Simulation summary

Ga3AlP4 in P-43m, Er on Al's site, an ordered alloy by HSE06 -> distance from the Er atom to its nearest neighbour, P (charge 0) 2.63 Å, displacement of the Er atom from the lattice site (charge 0) 0.03 Å